First-principles data

compound; space group; case; theory; remark; result
Ti2MoAl3; Cmmm; (100) surface, 6.1 Å film; PBEsol; -; WF 4.31 eV
In7GaAsSb7; Cm; phosphorus substitutional on antimony (site 1 of 7), 1 in every 21 substituted; LDA; doubtful: it includes the strain energy of another functional's geometry; substitution energy E_sub -0.09 eV